Calculations on an O_{C}-Va_{C} pair in 3C-silicon carbide (3C polytype, charge +1, spin 1/2, about Cs symmetry, nucleus: Si with 4 C at 1.88 to 1.89 Å, 3.05 Å from the atom with the most spin, mean of 2 alike) with r2SCAN on HSE06 geometries (remark: the isotropic part lacks core polarization) yield an isotropic ²⁹Si hyperfine coupling a of -17.8 MHz and an axial ²⁹Si hyperfine coupling b (A∥ = a + 2b) of -2.46 MHz.

With DFT-r2SCAN, we obtain for an O atom (neighbours Zn at 2.00 Å (which has 5 O), Zn at 2.03 Å (4 O), In at 2.07 Å (4 O), In at 2.30 Å (4 O); 3.05 Å from the defect) at an O vacancy holding one H (charge 0; as H on metal; the missing O was bonded to 2 In and 1 Ga; nearest metals Ga at 1.7 Å, In at 2.3 Å, In at 3.3 Å, Ga at 3.5 Å and Zn at 3.7 Å) in amorphous InGaZnO4 (cooled at 270 K/ps) (remark: a learned potential made the glass; this form is never the stable one in HSE06) a net s spin on the atom (in its PAW sphere) of 0.006 electrons and a net p spin on the atom (in its PAW sphere) of 0.066 electrons.

With r2SCAN+rVV10, we obtain for single iridium atom on free-standing graphene with a divacancy whose 4 rim carbons each carry one H (at the transition state for passing through) a deformation energy of the sheet of 5.28 eV.

With transition-state theory on ωB97M-V//r2SCAN+rVV10, we obtain for the reaction O-H* + Ru(EtCp)(NC4H4) → O-Ru(NC4H4)* + EtCpH (Ru(EtCp)(NC4H4) = (ethylcyclopentadienyl)(pyrrolyl)ruthenium) on a-Ta2O5 with a surface OH coverage of 4.7 per nm² (1.27 nm² cell, gas at 10 Pa) (remark: r2SCAN+rVV10 missed its lab check on sticking probabilities; one patch of a glass that a learned potential made; the slab has a lower form; with estimated vibrations) a log10 of the rate constant of the reaction from the adsorbed state in s⁻¹ (250 °C) of -11.1.

With r2SCAN + spin-orbit coupling + Boltzmann transport with a constant mean free path, we obtain for orthorhombic Nb5B6 [Cmmm, no. 65] (r2SCAN structure, axes a < c < b) (remark: not checked against measurements) a transverse orbital magnetoresistance Δρ/ρ (averaged over three axes, with field times mean free path at 100 T nm) of 2.0 %, a transverse orbital magnetoresistance Δρ/ρ (averaged over three axes, with field times mean free path at 1000 T nm) of 52 %, a longitudinal orbital magnetoresistance Δρ/ρ (averaged over three axes, with field times mean free path at 100 T nm) of 0.79 % and a longitudinal orbital magnetoresistance Δρ/ρ (averaged over three axes, with field times mean free path at 1000 T nm) of 15 %.

With DFT-r2SCAN, we obtain for a suspended (110)-oriented film, 1.84 nm in thickness, of tetragonal copper dialuminide [I4/mcm, no. 140] (17 atomic layers, both faces Al-terminated and cut 1.35 Å above the next Al layer, with 4.9 H atoms/nm² adsorbed in an ordered layer on the top face, 300 K, current along [001], by projection on atomic spheres) a share of the ballistic conductance (layer 6 from the top, Al) of 2.6 %, a share of the ballistic conductance (layer 7 from the top, Cu) of 13.4 %, a share of the ballistic conductance (layer 8 from the top, Al) of 2.5 %, a share of the ballistic conductance (layer 9 from the top, Al) of 5.3 %, a share of the ballistic conductance (layer 10 from the top, Al) of 2.7 % and a share of the ballistic conductance (layer 11 from the top, Cu) of 13.7 %.

Calculations on wurtzite Al0.75Sc0.25N doped with 16.7% Ga on the cation sites ((0001) film at +2% biaxial strain, one quasi-random Al28Sc12Ga8N48 cell) with DFT-r2SCAN (remark: the same calculation in HSE06 missed its lab check) yield a computed band gap (counting any defect levels) of 3.57 eV.

With r2SCAN on r2SCAN+rVV10 geometries, we obtain for a freestanding (01-12)-oriented α-Al2O3 (corundum structure, R-3c) film 8 cation layers thick (indexed on a 4.8 × 4.8 × 13.0 Å cell, 2×2 cell, bare, doped with 1 Y for Al per 97 Å² cell, dopants in the second cation layer) (remark: not checked against measurements) a solution energy (taking up bixbyite Y2O3 and giving off corundum) of 1.871 eV per Y and a change on doping in the vacuum-level step (face near the dopants minus far face) of 0.08 eV.

Calculations on the gas-phase reaction PCl2(SMe) → PCl2 + SMe with a collision-limit estimate on PBE0-D3(BJ) (remark: not checked against measurements) yield a log10 of an upper bound on the high-pressure rate constant in s⁻¹ (200 °C) of -9.3, a log10 of an upper bound on the high-pressure rate constant in s⁻¹ (300 °C) of -4.5 and a log10 of an upper bound on the high-pressure rate constant in s⁻¹ (400 °C) of -1.0.

With rev-vdW-DF2, we obtain for 1T-HfS2 (monolayer, free-standing), defect: F adatom a most stable charge with Fermi level in mid gap of -1 e.

Calculations on wurtzite Al0.83Sc0.17N doped with 16.7% Y on the cation sites (stress-free, one quasi-random Al32Sc8Y8N48 cell) with DFT-HSE06 (remark: not checked against measurements) yield a lattice constant a of 3.309 Å and a lattice constant c of 5.073 Å.

Calculations on vacancy–substitutional complex V_Se–Mn_Mo in a freestanding 2H-MoSe2 sheet with dielectric-dependent range-separated hybrid r2SCAN yield a most stable charge with Fermi level in mid gap of 0.00 e, a highest stable charge of 1 e and a lowest stable charge of -1 e.

With r2SCAN + one-dimensional multiphonon theory with HSE06 coupling, we obtain for Se on O's site in monoclinic HfO2 [P21/c] (on the O site with 4 Hf neighbours at a mean 2.20 Å, net spin 0 μB at charge +4 and 1 μB at charge +3, in a metastable form at charge +3) (remark: it has rearranged away from the named sites; one charge is never the lowest (negative U); the host also self-traps holes; the repulsion is overstated; depends on where the coupling is taken; such values missed their lab check badly, and real capture can be far faster) a direct multiphonon capture cross-section at 300 K (hole capture at charge +3) of 2.2e-22 cm².

Calculations on gaseous GeCl3(dmae)⁺ (doublet, rearranged, cation of: trichloro(2-dimethylaminoethoxy)germane) with ωB97X-D3(BJ) yield a shortest Ge-Cl distance of 2.083 Å, a Ge-O distance of 1.770 Å and a Ge-N distance of 4.094 Å.

Calculations on the reaction BuPO3H2 → PC4H11O2* + O* (BuPO3H2 = butylphosphonic acid) on clean Mo(110) (1.12 nm² cell, gas at 10 Pa) with transition-state theory on r2SCAN+rVV10 (remark: this method missed its lab check on sticking probabilities; with estimated vibrations) yield a log10 of the net rate per site in s⁻¹, ignoring competing reactions (150 °C) of 3.3, a log10 of the net rate per site in s⁻¹, ignoring competing reactions (250 °C) of 4.2, a log10 of the net rate per site in s⁻¹, ignoring competing reactions (350 °C) of 4.3 and a log10 of the net rate per site in s⁻¹, ignoring competing reactions (450 °C) of 4.2.

Calculations on the hydroxylated anatase TiO2(001) surface bearing 4.7 terminal OH/nm², after 4.7 OH/nm² were substituted by Br (1.28 nm² cell) with HSE06//r2SCAN+rVV10 yield a shift of the vacuum level from the unmodified surface (against the potential deep in the slab) of 0.64 eV.

With harmonic transition-state theory on rev-vdW-DF2, we obtain for TaI2(a) + H(a) → TaI(a) + HI(a) on Al3Ta(110) (Al-terminated) (remark: this method missed its lab check on barriers; no saddle, and the path may rise further) a log10 of the forward rate constant in s⁻¹ (200 °C, per site at unit coverages) of -7.8, a log10 of the forward rate constant in s⁻¹ (300 °C, per site at unit coverages) of -4.1, a log10 of the forward rate constant in s⁻¹ (400 °C, per site at unit coverages) of -1.6 and a log10 of the backward rate constant in s⁻¹ (300 °C, per site at unit coverages) of 11.8.

With DFT-r2SCAN, we obtain for Va_{Al} in wurtzite aluminum nitride [P6_3mc, no. 186] (charge -3, atom: Al with 4 N at 1.78 to 1.92 Å, 3.1 Å from the defect) a Bader charge of Al (ground state) of 2.40 e and a change in the Bader charge of Al (from the perfect crystal) of 0.00 e.

Calculations on the reaction O-H* + Ru(EtCp)2 → O-Ru(EtCp)* + EtCpH (Ru(EtCp)2 = bis(ethylcyclopentadienyl)ruthenium) at a full inhibitor layer of octylphosphonic acid (bound by OctPO3H2 + OH* → PC8H18O3* + H2O; 0.7 per nm²) on methylated a-SiO2 (SiOCH model) with 2.8 Si-CH3 and 1.4 OH per nm² (1.45 nm² cell, gas at 10 Pa) with transition-state theory on optB88-vdW//r2SCAN+rVV10 (remark: not checked against measurements; one patch of a glass that a learned potential made; the slab may have a lower form; with estimated vibrations) yield a log10 of the net rate per site in s⁻¹, ignoring competing reactions (150 °C) of -18.6, a log10 of the net rate per site in s⁻¹, ignoring competing reactions (250 °C) of -14.2 and a log10 of the net rate per site in s⁻¹, ignoring competing reactions (350 °C) of -11.2.

With rev-vdW-DF2, we obtain for orthorhombic Pt7Zn12 [Pbam, no. 55] (remark: not checked against measurements) an energy of formation of -0.47 eV per atom.

With r2SCAN ΔSCF on r2SCAN+rVV10 geometries, we obtain for a C atom (in C5H15N2Si; bonded to 3 H and N; one of 4 alike) of the adsorbed product of the step N-H* + SiMe2(NMe2)2 → N-SiMe(NMe2)2* + CH4 on β-Si3N4(0001) surface with 6.0 NH2 and 6.0 NH groups per nm² (coverage 0.67 per nm²) (remark: its lab check passed, but had no case like this; the product may have lower forms) a core-level C 1s binding energy (from the vacuum level of the adsorbate-free surface, calibrated to one measured line) of 289.83 eV.

Calculations on the reaction OH* + aniline → NHPh* + H2O on a-Al2O3 with a surface OH coverage of 7.2 per nm² (1.11 nm² cell) with ωB97M-V//r2SCAN+rVV10 (remark: not checked against measurements; one patch of a glass that a learned potential made; the slab has a lower form) yield a reaction energy (from the separated reactants to the adsorbed products) of -0.33 eV, a reaction energy (from the separated reactants to the separated products) of 0.24 eV and a desorption energy of the gaseous product of 0.57 eV.

Calculations on an O atom (bonded to 3 Ga; 2.39 Å from the defect) at an O vacancy holding one H (charge -1; as H on metal; the missing O was bonded to 2 In and 2 Ga; nearest metals In at 2.0 Å, In at 2.3 Å, Ga at 2.3 Å, Ga at 2.3 Å and In at 2.9 Å) in amorphous 3:2:1 indium-gallium-zinc oxide with DFT-r2SCAN (remark: such values missed their lab check; a learned potential made the glass; it may ionize in a larger cell; metals trap two of the electrons, and in HSE06 such forms are almost never as stable as charge +1) yield a quadrupole coupling C_Q of ¹⁷O of 5.33 MHz and a field-gradient asymmetry η of 0.35.

Calculations on Si-doped tetragonal Hf0.5Zr0.5O2 (P42/nmc) with 6.25% of the cation sites substituted (clamped to the polar phase's (001) plane at +1% biaxial strain, in its own lowest orientation, one quasi-random Hf15Zr15Si2O64 cell) with DFT-r2SCAN (remark: the same calculation in r2SCAN+rVV10 missed its lab check; the tetragonal cell is distorted, and is tetragonal only on average; linear only in small fields) yield a mean static permittivity (at fixed strain) of 27.0, a static permittivity normal to the film (at fixed strain, with its fourfold axis in the film's plane) of 31.5, a lowest principal static permittivity (at fixed strain) of 19.2, a middle principal static permittivity (at fixed strain) of 28.2 and a highest principal static permittivity (at fixed strain) of 33.6.